RuSi4P4 [P1, #1] by Slack's formula on r2SCAN's elastic constants → lattice thermal conductivity estimated with the Slack equation at 300 K 39.9 W/m·K
Ag4Bi2O5 [Pnna] by Slack's formula on r2SCAN's elastic constants → lattice thermal conductivity estimated with the Slack equation at 300 K 0.361 W/m·K
defect chalcopyrite zinc gallium selenide by Slack's formula on r2SCAN's elastic constants → lattice thermal conductivity estimated with the Slack equation at 300 K 5.31 W/m·K
CuGa2AsS2 [I-4m2, #119] by Slack's formula on r2SCAN's elastic constants → lattice thermal conductivity estimated with the Slack equation at 300 K 8.0 W/m·K
sodium dimolybdate [Cmce, #64] by Slack's formula on r2SCAN's elastic constants → lattice thermal conductivity estimated with the Slack equation at 300 K 1.1 W/m·K
K2GeSe3 [P-1] by Slack's formula on r2SCAN's elastic constants → lattice thermal conductivity estimated with the Slack equation at 300 K 0.52 W/m·K
AgGa3As2Se2 [P-4m2, #115] by Slack's formula on r2SCAN+rVV10's elastic constants → lattice thermal conductivity estimated with the Slack equation at 300 K 2.6 W/m·K
CaCu2V2O8 [P2_1/c, #14] by Slack's formula on r2SCAN+U's elastic constants → lattice thermal conductivity estimated with the Slack equation at 300 K 0.9 W/m·K
Zn2PI [I-42d, #122] by Slack's formula on r2SCAN's elastic constants → lattice thermal conductivity estimated with the Slack equation at 300 K 2.34 W/m·K
epsilon-lutetium sulfide by Slack's formula on r2SCAN's elastic constants → lattice thermal conductivity estimated with the Slack equation at 300 K 3.3 W/m·K
BeSnAsP [Cc] by Slack's formula on r2SCAN's elastic constants → lattice thermal conductivity estimated with the Slack equation at 300 K 14.2 W/m·K
alpha-copper(II) orthovanadate by Slack's formula on r2SCAN+U's elastic constants → lattice thermal conductivity estimated with the Slack equation at 300 K 2.4 W/m·K
SrAs2O6 [P63/mcm] by Slack's formula on r2SCAN's elastic constants → lattice thermal conductivity estimated with the Slack equation at 300 K 5.7 W/m·K
ceria (cerium dioxide) [Fm-3m, #225] by Slack's formula on r2SCAN's elastic constants → lattice thermal conductivity estimated with the Slack equation at 300 K 17.67 W/m·K [experiment: thermal conductivity = 12.1 W/(m K) (typical insulator ceramic)]
TlMoO2(PO4) [Fddd, #70] by Slack's formula on r2SCAN's elastic constants → lattice thermal conductivity estimated with the Slack equation at 300 K 0.7 W/m·K
Al2GeTe [I-42d] by Slack's formula on r2SCAN's elastic constants → lattice thermal conductivity estimated with the Slack equation at 300 K 6.9 W/m·K
CaAu2O4 [I4_1/a, #88] by Slack's formula on r2SCAN's elastic constants → lattice thermal conductivity estimated with the Slack equation at 300 K 3.76 W/m·K
Be2Ge2As3P [C2, #5] by Slack's formula on r2SCAN's elastic constants → lattice thermal conductivity estimated with the Slack equation at 300 K 21.7 W/m·K
MgZnSeS [P3m1, #156] by Slack's formula on r2SCAN's elastic constants → lattice thermal conductivity estimated with the Slack equation at 300 K 3.8 W/m·K
Al4CO4 [Cmc21] by Slack's formula on r2SCAN's elastic constants → lattice thermal conductivity estimated with the Slack equation at 300 K 10.9 W/m·K
KYBeF6 [P2_1/m, #11] by Slack's formula on r2SCAN's elastic constants → lattice thermal conductivity estimated with the Slack equation at 300 K 2.03 W/m·K